DFT results

Mg2Ag2In (C2/c) / r²SCAN / average QTAIM charge of Mg 1.52 e / average QTAIM charge of Ag -1.08 e / average QTAIM charge of In -0.87 e